r²SCAN predicts that ThCr2Si2-type TlCo₂S₂ has a partial DOS of Tl 6s states at EF per eV and Tl atom of 0.009, a partial DOS of Tl 6p states at EF per eV and Tl atom of 0.015, a partial DOS of Co 3d states at EF per eV and Co atom of 0.84 and a partial DOS of S 3p states at EF per eV and S atom of 0.084.